Calculated properties

Crystal, Symmetry, Functional, Result
Co3Pt, C2/m, r2SCAN meta-GGA, D(E_F) 0.73 per eV per atom
Hg3GeS2F6, C2/m, HSE06 hybrid DFT, calculated direct gap E_g^dir 4.29 eV; calculated energy gap including spin-orbit interaction 4.06 eV; calculated lowest direct bandgap including spin-orbit interaction 4.28 eV